- Ga4AlSb5 (space group R3m): DD-r²SCANH calculated minimum direct band gap 0.822 eV; vs experimental value: Al0.2Ga0.8Sb (alloy, F-43m): band gap = 0.94 eV (300 K, cast ingot, p-type 8.6e17 to 2.8e18 cm-3, optical)
- B2NP (space group Pmn2_1, orthorhombic), -0.75% uniaxial strain along [010]: GFN1-xTB (tight binding) calculated E_gap 2.02 eV
- SrLaPd2P2 (space group P-3m1, trigonal): HSE06 (remark: without LO-TO splitting) highest-frequency Γ mode without LO–TO splitting 278 cm^-1
- BeHg3Te4 (space group I-42m, tetragonal): PBEsol average volume per atom 30.8 Å3/atom
- Nb5Co (space group P4/mmm, tetragonal): r2SCAN density of states within about 0.4 eV of the Fermi energy 1.064 states/eV per atom, max. Γ phonon freq. (computed cell) 236.1 cm^-1
- La2SbSe (space group R-3m, rhombohedral): PBEsol density of states within about 0.2 eV of the Fermi energy 0.444 states/eV per atom, mean Fermi velocity ⟨vF⟩ 5.468 10⁵ m/s, G_Hill 34.97 GPa, aggregate Young's modulus Y (VRH) 89.14 GPa, elastic tensor component C11 111.4 GPa, elastic tensor component C12 34.92 GPa
- CsNa2YCl6 (space group R3, rhombohedral): PBEsol lowest zone-centre optic mode frequency (negative when imaginary) 37.03 cm^-1, direction-averaged optical dielectric constant 2.703, n_avg (long-wavelength limit, mean over directions) 1.644, signed birefringence (nε − nω) -0.006
- MnFe2Al3 (space group P4/mmm, tetragonal), at 4 GPa: HLE17 net magnetic moment μ 1.12 μB/atom